Calculated properties

amorphous In-Ga oxide (In:Ga = 3:1), O atom (bonded to 2 In and 1 Ga at 1.86 to 2.16 Å), defect-free, quenched sample 7
functional: DFT (r2SCAN)
remark: such values missed their lab check; a learned potential made the glass
NQCC C_Q for ¹⁷O: 4.54 MHz
EFG tensor asymmetry: 0.78